{"formula": "Rb2ZrCl4Br2", "sg": "C2/m", "case": "(010) surface, 10.9 Å film", "xc": "HSEsol", "E_vac − E_CBM [eV]": 3.3}
{"formula": "GaAlSb2", "sg": "Pmn21", "case": "(100) surface, 13.0 Å film", "xc": "LAK", "E_vac − E_CBM [eV]": 3.7}